Computed values

When Cl at the S position (site 5 of 5) in Mg2Cd5S5Se2 (Cm) (dopant: Cl, 10%) is calculated with r²SCAN, the unit cell dimension a is 13.89 Å, the unit-cell edge length b is 4.201 Å, the lattice parameter c is 12.55 Å, the average nearest-neighbor distance at the 4-coordinate dopant site is 2.748 Å and the ΔV/V (per-atom volumes) is 2.142 %.
We ran MACE-MPA-0 (machine-learned potential) on the HgZn4Se2Te3(11-20) surface (R3m) (4.2 Å thick film) and found that its surface energy is 0.12 J/m².
When I substituting for Te (site 2 of 2) in mitrofanovite Pt3Te4 (R-3m) (1 in 16) is calculated with rVV10, the density of states within about 0.4 eV of the Fermi energy is 0.396 states/eV per atom.
We ran HISS+SOC on the Cs2RuO2Cl4(100) surface (I4/mmm) (14.5 Å thick film) and found that its EA is 4.56 eV.
When Ta at the Mo position in K3MoO3F3 (R3) (dopant: Ta, 25%) is calculated with r²SCAN, the total spin moment per cell is 1 Bohr magnetons and the highest spin moment of any atom is 0.333 Bohr magnetons.
When BaSbSe2F (P21/c) is calculated with r2SCAN+D3(BJ) (remark: doubtful: differences from other cells or methods may come from unequal k-meshes, smearings or other settings), the directional harmonic mean hole mass ⟨1/m_h*⟩⁻¹ is 2.314 m_e.
When Cs2RbTcO4 (I-42m) is calculated with HSE06 (remark: doubtful: the cell and its end members may not have kept one structure), the mixing energy relative to Cs3TcO4 and Rb3TcO4 in the I-42m structure is 13.01 meV per atom.
We ran HSE06 on LaO2 (C2/m) and found that its computed minimum direct band gap is 5.396 eV.
We ran PET-MAD-S 1.6 (machine-learned potential) on Cd4HgS4Te (Cm) and found that its modulus of rigidity (Hill average) is 14.52 GPa, its polycrystalline Young's modulus (Hill) is 39.97 GPa, its VRH Poisson's ratio is 0.376, its v_L (polycrystal) is 3.635 km/s, its polycrystalline transverse sound velocity is 1.620 km/s and its Debye characteristic temperature from elastic data is 181.0 K.
We ran r2SCAN+SOC on the neutral Be vacancy (12-fold site) in Be17Zr2 (R-3m) (38-atom supercell, Be-rich conditions) and found that its formation energy E_f is 2.11 eV.
When Ga at the Nb position in cation-ordered rock-salt lithium orthoniobate (1 out of 4) is calculated with WC (remark: doubtful: it includes the strain energy of another functional's geometry), the substitution energy is 8.28 eV.
When the (001) surface of YNi2Zn (Pmma) (6.5 Å film) is calculated with LDA, the density of states within about 0.2 eV of the Fermi energy is 0.626 states/eV per atom.
When Mo5WSi2 (P-4m2) is calculated with r²SCAN, the V/N is 14.6 Å^3/atom.
We ran AM05 on the (100) surface of LiMgCl2Br (P21/m) (12.5 Å film) and found that its EA is 2.17 eV.
When the (100) surface of Li5CuO4 (P-1) (13.2 Å film) is calculated with r²SCAN, the ionization energy is 4.49 eV.
When the Co3Ga2Al(110) surface (P4/mmm) (6.0 Å thick film) is calculated with r2SCAN+rVV10 (remark: doubtful: it includes the strain energy of another functional's geometry), the surface energy is 2.23 J/m².
We ran MACE-MPA-0 (machine-learned potential) on the ZrCoGe(010) surface (Pnma) (7.8 Å thick film) and found that its surface energy is 2.07 J/m².
We ran r²SCAN on Ga at the Zn position in Zn2HfO4 (C2/m) (1 out of 10) and found that its unit cell dimension a is 11.14 Å, its unit-cell edge length b is 3.250 Å, its lattice parameter c is 5.213 Å, its average nearest-neighbor distance at the 4-coordinate dopant site is 1.884 Å and its ΔV/V (per-atom volumes) is 1.093 %.
We ran GGA-PBEsol on the neutral Zr vacancy (site 2 of 5) in Hf2Zr5C3N4 (Cm) (supercell of 42 atoms) and found that its density of states within about 0.4 eV of the Fermi energy is 0.241 states/eV per atom.
We ran MACE-MPA-0 (machine-learned potential) on LaCo2SiP (I4mm) and found that its lowest Γ-point phonon frequency excluding acoustic modes (imaginary reported as negative) is 128.0 cm-1.
When Ag2HgSiS4 (Pmn21) is calculated with HSE06, the heat of formation is -0.43 eV per atom.
When Cs substituting for Ba (site 1 of 2) in Ba2WO5 (Pnma) (1 in 8) is calculated with MS0, the total spin moment per cell is 1.003 Bohr magnetons and the highest spin moment of any atom is 0.269 Bohr magnetons.
We ran vdW-DF3-opt2 on Te at the Sb position in In5NAs3Sb (R3m) (1 out of 4) (remark: doubtful: it includes the strain energy of another functional's geometry) and found that its substitution energy is -0.45 eV.
We ran r²SCAN on Ni at the Rh position (site 2 of 2) in Rh3In (I4/mmm) (dopant: Ni, 3.7%) and found that its unit cell dimension a is 3.948 Å, its lattice parameter c is 7.694 Å, its average nearest-neighbor distance at the 12-coordinate dopant site is 2.747 Å and its ΔV/V (per-atom volumes) is -0.488 %.
We ran HSE06 on a neutral Si-on-Ta antisite (site 2 of 2) in Ta2TiSi3C6 (P3m1) (supercell of 36 atoms) and found that its density of states within about 0.4 eV of the Fermi energy is 0.205 states/eV per atom.
When Fe substituting for B in zinc-blende BP (F-43m) (1 in 27) is calculated with GGA-PBEsol, the substitution energy is 2.59 eV.
We ran r2SCAN+SOC on the (100) surface of Gd2CuO4 (I4/mmm) (3.9 Å film) and found that its ionization energy is 5.27 eV.
When Bi2Sb2SeTe5 (Imm2) is calculated with r2SCAN+rVV10, the density of states within about 0.4 eV of the Fermi energy is 0.541 states/eV per atom.
We ran HISS on the (100) surface of Cs2TlVSe4 (I-42m) (12.7 Å film) and found that its computed minimum direct band gap is 2.723 eV.
When Pb at the Sn position in SnSbAs2 (R3m) (1 out of 7) is calculated with LDA, the density of states within about 0.4 eV of the Fermi energy is 0.385 states/eV per atom.
When N at the P position (next to 3 Al and 1 In) in InAl3PAs3 (P3m1) (1 out of 6) is calculated with r²SCAN, the substitution energy is 1.10 eV.
When the neutral Sc vacancy (10-fold site) in Sc2BiO (P4/nmm) (supercell of 32 atoms) is calculated with r²SCAN, the density of states within about 0.4 eV of the Fermi energy is 0.400 states/eV per atom.